First-principles data

When the reaction SiMe2Cl2 → SiC2H6* + Cl* + Cl* (in which further bonds part too; SiMe2Cl2 = dichlorodimethylsilane) on bare W(110) (1.13 nm² cell) is calculated with r2SCAN+rVV10, the atoms-in-molecules (AIM) charge of the reacting W atom at the transition state is 0.06 e, the atoms-in-molecules (AIM) charge of the reacting Si atom at the transition state is 2.76 e and the atoms-in-molecules (AIM) charge of the reacting Cl atom at the transition state is -0.80 e.